Computed values

Task: estimate the r2SCAN ΔSCF on r2SCAN+rVV10 geometries result for a surface N atom (bonded to 2 H and Al, and to Ga of the adsorbate; donating 2 H bonds to N; 0.1 Å above the adsorbate-free surface's top heavy atom) beside intact adsorbed GaMe3 on AlN(10-10) with coadsorbed NH2 and H, one on each first-layer Al and N atom, respectively (surface coverage 1.08 nm⁻²) (remark: its lab check passed, but had no case like this).
Answer: core-level N 1s binding energy (from the vacuum level of the adsorbate-free surface, calibrated to one measured line) 402.55 eV, core-level N 1s binding-energy shift (relative to the substrate's own line) 1.68 eV, initial-state part of the N 1s shift (relative to the substrate's own line) 0.85 eV and final-state (screening) part of the N 1s shift (relative to the substrate's own line) 0.83 eV

Task: estimate the PBEsol ΔSCF on r2SCAN+rVV10 geometries result for an N atom (in C7H12NZr; bonded to 2 C and Zr, and to Zr of the surface) of the adsorbed product of the step O-Zr(C5H5)(NMe2)2* → O-ZrH(C5H5)(NMe2)* + MeN=CH2 (earlier: ZrCp(NMe2)3 binds at O-H and loses NMe2 as HNMe2) on hydroxyl-covered monoclinic ZrO2(-111) with a bridging OH density of 4.5 × 10¹⁴ cm⁻² (surface coverage 0.75 nm⁻²) (remark: its lab check passed, but had no case like this; the product may have lower forms).
Answer: core-level N 1s binding energy (from the vacuum level of the adsorbate-free surface, calibrated to one measured line) 402.75 eV

Task: estimate the PBEsol ΔSCF on r2SCAN+rVV10 geometries result for a surface N atom (bonded to 2 H and 2 Si; donating 2 H bonds to N; 1.4 Å below the adsorbate-free surface's top heavy atom) beside the adsorbed product of the step N-WCl4* + N2H4 → N-WCl3(NHNH2)* + HCl (earlier: WCl5 binds at N-H and loses Cl as HCl) on β-Si3N4 (0001) facet functionalized with NH2 at 6.0/nm² and NH at 6.0/nm² (surface coverage 0.67 nm⁻²) (remark: its lab check passed, but had no case like this; the product may have lower forms).
Answer: core-level N 1s binding energy (from the vacuum level of the adsorbate-free surface, calibrated to one measured line) 402.80 eV and core-level N 1s binding-energy shift (relative to the substrate's own line) 2.25 eV

Task: estimate the HSE06 ΔSCF on r2SCAN+rVV10 geometries result for an N atom (bonded to 2 C and Ti, and to Ge of the surface; one of 2 alike) of intact adsorbed Ti(NMe2)4 on clean (100) surface of germanium with p(2×2) ordering of buckled dimers (surface coverage 0.78 nm⁻²) (remark: its lab check passed, but had no case like this).
Answer: core-level N 1s binding energy (from the vacuum level of the adsorbate-free surface, calibrated to one measured line) 403.68 eV